r²SCAN gives Zn2SnSiN4 (space group Pmn21) a volume of 12 Å3/atom.

r²SCAN gives rhombohedral Zr<sub>2</sub>GeTe (space group R3m, rhombohedral) a volume of 23 Å3/atom.